DFT results

Formula; Space group; Functional; E_form [eV atom⁻¹]
trigonal W₂MoSe₉; P3̄m1; AM05; 0.24